First-principles data

crystal  space group  system  theory  remark  D(E) averaged from about 0.2 eV below to about 0.2 eV above EF [states/eV per atom]
GeSi2C2Sn  Cm  -  DFT-PBEsol  -  0.097
L12 ScIn3  Pm-3m  (111) slab, 5.1 Å thick film  DFT (LDA)  doubtful  1.006
Pb  -  (001) film, about 7 Å thick  revPBE  -  0.811
Ga2NP  P3m1  -  PW91  -  0.083
B33 ZrNi  Cmcm  (001) surface, 12.2 Å film  DFT-PBEsol  -  0.850
Th2Al  I4/mcm  (101) surface, 6.7 Å film  DFT-PBEsol  -  1.420
Bi2Te3-type indium sesquitelluride  R-3m  -  r²SCAN+D3(BJ)  -  0.222
W4Mo  Fmmm  (010) slab, 6.7 Å thick film  DFT-PBE  -  0.922